DFT results

- Cd$_{4}$HgSe$_{5}$ in P3m1, trigonal, -1.2% biaxial strain in the (0001) plane: PBEsol cell volume per atom 28.1 A^3/atom
- tetragonal Ag2 Ta1 Ti1 in P4/mmm: PET-OMat-S (machine-learned potential) lowest optical-branch frequency at the BZ center (negative for an imaginary mode) 89.75 cm⁻¹
- Ce$_{2}$SnS$_{5}$ in Pbam, orthorhombic, +0.5% biaxial strain in the (100) plane: CHGNet 0.3.0 (machine-learned potential) (remark: doubtful: it relaxed to a cell whose proportions differ from the given one's by over 8%) strain energy per atom 0.266 meV per atom, half-trace of the in-plane stress tensor (compression negative) 0.371 GPa
- Hf$_{3}$Zr in Pmm2, orthorhombic, +1.2% biaxial strain in the (010) plane: PET-OMat-S (machine-learned potential) (remark: without LO-TO splitting) ω$_{max}$(Γ) 136 cm⁻¹
- Ta6SnGe in Pm-3: PBE theoretical E$_{g}$ 0.00 eV
- Mg$_{2}$AsCl in R3m, rhombohedral: vdW-DF (remark: doubtful: so small a gap may close between the k-points) theoretical E$_{g}$ 0.05 eV
- TiIn in P4/mmm, tetragonal: PBEsol Θ$_{D}$ (elastic) 364.7 K
- HfSiO$_{4}$ in Cmmm, orthorhombic: PBEsol theoretical E$_{g}$ 1.73 eV; vs experiment: HfSiO4 (amorphous): band gap = 6.0 eV